crystal	case	method	remark	I_IR per cell (E ⊥ surface) [km/mol]
hydroxylated (101) face of α-cristobalite SiO2 with 4.9 OH nm⁻² present as single silanols	band of the Hf-Cl stretch of Cl bonded to Hf (one mode per cell) at the reacting site after the step Zr-O-H* + HfCl4 → Zr-O-HfCl3* + HCl (earlier: ZrCl4 binds at O-H and loses Cl as HCl, then H2O replaces the grafted group's Cl with OH, releasing HCl (three times)), cell area 1.6 nm²	DFT (PBEsol)	not checked against measurements; the product may have lower forms; less sure, as it couples to atoms that were held	0.6